## cubic LiPt2Zn(111) slab (space group #225)
r²SCAN results
work function Φ: 3.67 eV

## orthorhombic Ni2Si(210) slab, NM calculation
r²SCAN results
work function Φ: 5.03 eV
experimental value: Ni2Si (Pnma): work function 4.94 eV

## orthorhombic RuIrSn8(010) slab (space group #21)
r²SCAN results
work function Φ: 4.46 eV

## monoclinic YbTi8O6(101) slab (space group #12)
r²SCAN results
work function Φ: 3.89 eV

## tetragonal LaOs4B4(310) slab (space group #86)
r²SCAN results
work function Φ: 4.40 eV

## monoclinic Co2Rh(11-2) slab (space group #12)
r²SCAN results
work function Φ: 4.89 eV

## trigonal Pt2Zr5N4(0001) slab (space group #164)
r²SCAN results
work function Φ: 4.01 eV

## orthorhombic NbPtAl(011) slab (space group #63)
r²SCAN results
work function Φ: 4.24 eV